First-principles data

Compound & System & Functional & Remark & Result \\
\hline
decomposition of surface-bound CH3CHCH to surface-bound CH3CCH and hydrogen adatom on Ru(0001) & - & rev-vdW-DF2 & this method missed its lab check & ETS − EIS, with the adsorbed reactant as initial state 0.39 eV \\
Ru substituting for Al at the coincidence interface of RuAl(110) with Si-terminated 3C-SiC(111) & one antisite atom per 1.64 nm², matched at 13:20 surface cells, rotated by 16.1°, SiC strained by 0.8% and -1.3% & RPBE & not checked against measurements; an idealized interface, with no sites tried inside the SiC & E_seg,min (from a substitutional site in bulk RuAl, negative if bound) -0.73 eV \\